First-principles data

Compound & Symmetry & Theory & Remark & Mixing enthalpy with respect to F-43m SiGe and F-43m SiC [meV per atom] \\
\hline
Si2GeC & P-4m2 & r2SCAN+rVV10 & doubtful: the cell and its end members may not have kept one structure & 458.4 \\
Si4GeC3 & P-43m & vdW-DF-cx & doubtful: it includes the strain energy of another functional's geometry & 383.7 \\